| Compound | Case | Functional | Remark | Energy of the crystal that it was cut from relative to the bulk monoclinic (P21/c) phase [meV per cation] |
|---|---|---|---|---|
| freestanding HfO2 membrane with (101) faces and 5 cation layers, derived from the polar oIII polymorph (Pca2_1) | bulk polarization along c, pristine surfaces | PBEsol on r2SCAN+rVV10 geometries | not checked against measurements | 60.0 |
| freestanding ZrO2 membrane with (101) faces and 8 cation layers, derived from the polar oIII polymorph (Pca2_1) | polar axis [001], 3 × (O → NH) per side per 37 Å², surfaces named by the polarization before relaxation | r2SCAN on r2SCAN+rVV10 geometries | not checked against measurements | 50.0 |
| a free-standing (110) film of 6 cation layers cut from tetragonal (P42/nmc) Hf0.5Zr0.5O2 | indexed on a 3.6 × 3.6 × 5.2 Å cell, Hf and Zr in alternate planes, with 2 HF taken up on each face per 26 Å² cell | one-shot HSE06 on r2SCAN+rVV10 orbitals and geometries | not checked against measurements | 125.9 |